compound & symmetry & functional & remark & result \\
\hline
Ba$_{2}$FeLiN$_{3}$Zn & Cc & r2SCAN meta-GGA & - & site magnetic moment (max.) 2.90 μB; spontaneous magnetization 0.00 T; magnetic energy difference ΔE = E$_{other}$ − E$_{FM}$ (lowest-energy other order) -22 meV per magnetic atom \\
Ca$_{3}$O$_{7}$V$_{2}$ & Cmc2$_{1}$ & r2SCAN+U & - & site magnetic moment (max.) 0.77 μB \\
Cu$_{7}$Mn$_{11}$O$_{24}$ & P1 & r2SCAN+U+rVV10 & - & site magnetic moment (max.) 3.40 μB; spontaneous magnetization 0.97 T; abs((N_↑ − N_↓)/(N_↑ + N_↓)) at E$_{F}$ 100 %; magnetic energy difference ΔE = E$_{other}$ − E$_{FM}$ (lowest-energy other order) -8 meV per magnetic atom \\
Cs$_{6}$Na$_{2}$MnW$_{6}$O$_{24}$·12H$_{2}$O & R-3m & r2SCAN+U+rVV10 & the magnetic order is undecided & site magnetic moment (max.) 2.72 μB; spontaneous magnetization 0.04 T; magnetic energy difference ΔE = E$_{other}$ − E$_{FM}$ (lowest-energy other order) 0.0 meV per magnetic atom \\
CaMn16O32 & P1 & r2SCAN+U & - & site magnetic moment (max.) 3.27 μB; spontaneous magnetization 0.00 T; magnetic energy difference ΔE = E$_{other}$ − E$_{FM}$ (lowest-energy other order) -5 meV per magnetic atom \\
PtTi$_{6}$Zn & Pm-3 & r2SCAN meta-GGA & - & site magnetic moment (max.) 0.36 μB; spontaneous magnetization 0.00 T; abs((N_↑ − N_↓)/(N_↑ + N_↓)) at E$_{F}$ 0.00 %; magnetic energy difference ΔE = E$_{other}$ − E$_{FM}$ (lowest-energy other order) -5 meV per magnetic atom \\
Mo$_{2}$O$_{13}$V$_{4}$ & P1 & r2SCAN+U & the magnetic order is undecided & site magnetic moment (max.) 1.42 μB; spontaneous magnetization 0.30 T; magnetic energy difference ΔE = E$_{other}$ − E$_{FM}$ (lowest-energy other order) 1 meV per magnetic atom \\
O$_{6}$Sc$_{3}$V & R-3 & r2SCAN+U & the magnetic order is undecided & site magnetic moment (max.) 1.55 μB; spontaneous magnetization 0.20 T; magnetic energy difference ΔE = E$_{other}$ − E$_{FM}$ (lowest-energy other order) 0.0 meV per magnetic atom \\
Ni4TiGeO8 & F-43m & r2SCAN meta-GGA & - & site magnetic moment (max.) 1.63 μB; spontaneous magnetization 0.00 T; magnetic energy difference ΔE = E$_{other}$ − E$_{FM}$ (lowest-energy other order) -4 meV per magnetic atom \\
Nb2Ni3Ge & P63/mmc & revTPSS & the magnetic order is undecided & site magnetic moment (max.) 0.34 μB; spontaneous magnetization 0.286 T; abs((N_↑ − N_↓)/(N_↑ + N_↓)) at E$_{F}$ 7 %; magnetic energy difference ΔE = E$_{other}$ − E$_{FM}$ (lowest-energy other order) 2 meV per magnetic atom \\
NiO$_{4}$Sb & I4$_{1}$md & r2SCAN meta-GGA & - & site magnetic moment (max.) 1.02 μB; spontaneous magnetization 0.18 T; abs((N_↑ − N_↓)/(N_↑ + N_↓)) at E$_{F}$ 100 %; magnetic energy difference ΔE = E$_{other}$ − E$_{FM}$ (lowest-energy other order) 48 meV per magnetic atom \\
BiFeO$_{6}$SrTi & Pc & r2SCAN+U & - & site magnetic moment (max.) 3.89 μB; spontaneous magnetization 0.00 T; magnetic energy difference ΔE = E$_{other}$ − E$_{FM}$ (lowest-energy other order) -157 meV per magnetic atom \\
Co$_{8}$Pt$_{3}$ & I4/mmm & r2SCAN meta-GGA & - & site magnetic moment (max.) 2.12 μB; spontaneous magnetization 1.44 T; abs((N_↑ − N_↓)/(N_↑ + N_↓)) at E$_{F}$ 63 %; magnetic energy difference ΔE = E$_{other}$ − E$_{FM}$ (lowest-energy other order) 7 meV per magnetic atom \\
MgRuO4 & Cmcm & r2SCAN meta-GGA & - & site magnetic moment (max.) 0.76 μB; spontaneous magnetization 0.00 T; magnetic energy difference ΔE = E$_{other}$ − E$_{FM}$ (lowest-energy other order) -12 meV per magnetic atom \\
Mn3GeO6 & R3 & HSE06 hybrid DFT & the magnetic order is undecided & site magnetic moment (max.) 4.13 μB; spontaneous magnetization 0.00 T; magnetic energy difference ΔE = E$_{other}$ − E$_{FM}$ (lowest-energy other order) -50 meV per magnetic atom \\
Sr2LuOsO6 & P21/c & r2SCAN meta-GGA & - & site magnetic moment (max.) 1.36 μB; spontaneous magnetization 0.00 T; magnetic energy difference ΔE = E$_{other}$ − E$_{FM}$ (lowest-energy other order) -52 meV per magnetic atom \\